First-principles data

Y2RhAl4Ge2 (I4/mmm) by r2SCAN+rVV10 => calculated band gap 0.00 eV
Nb2TiVS5O3 (Cm, #8) by DFT (r2SCAN) => calculated band gap 0.00 eV
LaPo (Fm-3m, #225) by HISS => calculated band gap 0.00 eV
Li4CuNBr2 (Immm), (100) surface, 9.1 Å film by HISS+SOC => calculated band gap 1.24 eV
Ga2SSeTe(010) surface (Cm, #8), 9.7 Å film by HISS => calculated band gap 2.81 eV
Nb5Fe (Cmmm) by DFT-PBEsol => calculated band gap 0.00 eV
HfTi3Bi2P2 (P3m1), (11-20) surface, 5.5 Å film by r2SCAN+D3(BJ)+SOC => calculated band gap 0.00 eV
MnCo2Ga8(110) surface (Cmmm, #65), 19.2 Å film by hybrid DFT (HSE06) => calculated band gap 0.00 eV
KLi2NiO2 (I4/mmm, #139) by hybrid DFT (HSE06) (remark: doubtful) => calculated band gap 3.42 eV
Zn2Ta3NbN8 (R-3m, #166) by GW (G0W0 from r2SCAN) => calculated band gap 0.69 eV
LaO2 (Amm2), (010) surface, 5.6 Å film by hybrid DFT (HSE06) => calculated band gap 4.04 eV
Mg2Rh3In (Cmmm, #65) by DFT (r2SCAN) => calculated band gap 0.00 eV